Calculated properties

| formula | case | method | remark | ⁷¹Ga NMR quadrupolar coupling parameter C_Q [MHz] |
|---|---|---|---|---|
| low-density amorphous InGaZnO4 (5.24 g/cm³) | Ga atom (bonded to 4 O; 3.26 Å from the defect) at an O vacancy holding one H (charge +1; as H on metal; the missing O was bonded to 2 In and 1 Ga; nearest metals Ga at 1.8 Å, In at 2.3 Å, In at 2.4 Å, Ga at 3.3 Å and In at 3.4 Å) | HSE06 on r2SCAN geometries | such values missed their lab check; a learned potential made the glass | -21.3 |